Computed values

Task: estimate the DFT (r2SCAN) result for Mg2Ti6C7 (Fm-3m) (remark: the magnetic order is undecided).
Answer: largest atomic magnetic moment 0.27 μ_B, spontaneous magnetization 0.13 T, magnitude of the spin polarization at the Fermi level 1 % and energy by which FM order is favored over the best competing order 3 meV per magnetic atom

Q: What does r2SCAN+U give for Ba4Mn4(P2NO6)(P2O7)3 (P1, no. 1) (remark: the magnetic order is undecided)?
A: The largest atomic magnetic moment is 4.18 μ_B, the spontaneous magnetization is 0.18 T and the energy by which FM order is favored over the best competing order is -1.6 meV per magnetic atom.

Task: estimate the DFT (r2SCAN) result for Ti8Co15Si8 (F-43m, no. 216).
Answer: largest atomic magnetic moment 1.20 μ_B, spontaneous magnetization 0.41 T, magnitude of the spin polarization at the Fermi level 100 % and energy by which FM order is favored over the best competing order 60 meV per magnetic atom

Task: estimate the DFT (r2SCAN) result for ThMn26Co27 (Pm-3m, no. 221).
Answer: largest atomic magnetic moment 3.21 μ_B, spontaneous magnetization 2.03 T, magnitude of the spin polarization at the Fermi level 100 % and energy by which FM order is favored over the best competing order 88 meV per magnetic atom

Q: What does r2SCAN+U give for Ba3BeV4(PO4)8 (P1, no. 1) (remark: the magnetic order is undecided)?
A: The largest atomic magnetic moment is 0.82 μ_B, the spontaneous magnetization is 0.07 T and the energy by which FM order is favored over the best competing order is 0.0 meV per magnetic atom.

Task: estimate the r2SCAN+U result for LiBaCuF6 (P312) (remark: the magnetic order is undecided).
Answer: largest atomic magnetic moment 1.23 μ_B, spontaneous magnetization 0.00 T and energy by which FM order is favored over the best competing order 0.0 meV per magnetic atom

Task: estimate the DFT (r2SCAN) result for NaCo2O4 (R-3m, no. 166) (remark: the magnetic order is undecided).
Answer: largest atomic magnetic moment 0.43 μ_B, spontaneous magnetization 0.00 T, magnitude of the spin polarization at the Fermi level 0.00 % and energy by which FM order is favored over the best competing order -0.6 meV per magnetic atom
In the lab, Na0.5CoO2 (alloy, Pmmn) shows an ordered moment of 0.34 μB (for Co, Co1 site (larger moment), low temperature, neutron diffraction).

Q: What does DFT (r2SCAN) give for Cr4C3N (P-6m2, no. 187) (remark: the magnetic order is undecided)?
A: The largest atomic magnetic moment is 0.07 μ_B, the spontaneous magnetization is 0.00 T, the magnitude of the spin polarization at the Fermi level is 0.00 % and the energy by which FM order is favored over the best competing order is -0.8 meV per magnetic atom.

Q: What does DFT (r2SCAN) give for double perovskite barium gadolinium tantalum oxide (I4/m, no. 87) (remark: the magnetic order is undecided)?
A: The largest atomic magnetic moment is 6.84 μ_B, the spontaneous magnetization is 0.53 T and the energy by which FM order is favored over the best competing order is 0.0 meV per magnetic atom.

Task: estimate the DFT (r2SCAN) result for Ta4Rh7Pt9 (P4/mmm, no. 123) (remark: the magnetic order is undecided).
Answer: largest atomic magnetic moment 0.17 μ_B, spontaneous magnetization 0.02 T, magnitude of the spin polarization at the Fermi level 5 % and energy by which FM order is favored over the best competing order 1 meV per magnetic atom

Q: What does DFT (r2SCAN) give for MnSc2UHfN5 (Cm, no. 8)?
A: The largest atomic magnetic moment is 3.93 μ_B, the spontaneous magnetization is 0.00 T, the magnitude of the spin polarization at the Fermi level is 0.00 % and the energy by which FM order is favored over the best competing order is -22 meV per magnetic atom.

Task: estimate the DFT (r2SCAN) result for CoPd2Pt2 (P2/m, no. 10).
Answer: largest atomic magnetic moment 2.29 μ_B, spontaneous magnetization 0.57 T, magnitude of the spin polarization at the Fermi level 41 % and energy by which FM order is favored over the best competing order 22 meV per magnetic atom

Task: estimate the DFT (r2SCAN) result for MnCo5Pt4 (C2).
Answer: largest atomic magnetic moment 3.80 μ_B, spontaneous magnetization 1.34 T, magnitude of the spin polarization at the Fermi level 41 % and energy by which FM order is favored over the best competing order 20 meV per magnetic atom

Task: estimate the DFT (r2SCAN) result for Ba5Ta24O63(BO3) (P1, no. 1) (remark: the magnetic order is undecided).
Answer: largest atomic magnetic moment 0.06 μ_B, spontaneous magnetization 0.01 T and magnitude of the spin polarization at the Fermi level 35 %

Q: What does DFT (r2SCAN) give for Ba6Zn2Ta3WO18 (I4/mmm)?
A: The largest atomic magnetic moment is 0.29 μ_B, the spontaneous magnetization is 0.00 T and the energy by which FM order is favored over the best competing order is -75 meV per magnetic atom.

Q: What does r2SCAN+U+rVV10 give for FeO(ClO4) (C2/c, no. 15)?
A: The largest atomic magnetic moment is 3.66 μ_B, the spontaneous magnetization is 0.00 T and the energy by which FM order is favored over the best competing order is -207 meV per magnetic atom.